Computed values

At the r2SCAN level, KNaLi4O3 (I4mm) shows a ρ_calc of 2.40 g/cm^3, a decomposition energy (negative if stable) of 39 meV atom⁻¹ and an E_coh per atom of 3.57 eV per atom.